First-principles data

compound  space group  case  method  remark  effective defect formation energy in the stoichiometric compound at low temperature [eV]
Al1 Sc1  No. 221  one excess Sc atom, kick-out configuration on an Al site  PBEsol + dilute-defect thermodynamics  not checked against measurements; may not be converged with the cell's size; may depend on the cell's size; it's magnetic in only some functionals  4.20